Computed values

Crystal  Space group  Method  Theoretical E_g [eV]
tetragonal In2Cd5Se8  I-4m2  G0W0 with spin-orbit coupling  1.81
orthorhombic Zn2HgTe3  Imm2  HSE06 hybrid DFT  1.38